r2SCAN+rVV10 gives Zn5SnS6 in C2/m a crystal density of 4.31 g cm⁻³, an energy relative to competing phases of 29 meV per atom and an E_coh of 3.40 eV per atom.
derived from HSE06, and from the study of doping limits (r2SCAN, against HSE06's band edges) gives Li2MgSi2Te2Se4 in P1 a width of the Fermi-level window between the doping limits of 0.30 eV.
DFT-r2SCAN predicts that Dy4Zn3Al3As9 in P-3m1 has an enthalpy of formation of -0.9 eV per atom.
r2SCAN+rVV10 gives KCu4Au4 in Cmmm an enthalpy of formation of 0.0 eV per atom.
r2SCAN+U gives CuMg9O10 in C2/m a volume per atom of 9 Å³/atom.
DFT-HSE06 gives Ba4Sr5Mn8TiO27 in R-3m a theoretical minimum direct energy gap of 3.70 eV.
r2SCAN+U gives Fe2VO4(AsO4) in Pmmn a volume per atom of 12 Å³/atom.
DFT (LDA) predicts that WNiP in P-62m has a total magnetic moment per atom of 0.0 Bohr magnetons per atom.